Computed values

According to r2SCAN, orthorhombic Cr₆FeCoB₄ in Amm2, no. 38 (remark: doubtful: it includes the strain energy of another functional's geometry) has an enthalpy of mixing ΔH_mix from the Fmm2 end members Cr₃FeB₂ and Cr₃CoB₂ of 33.42 meV per atom.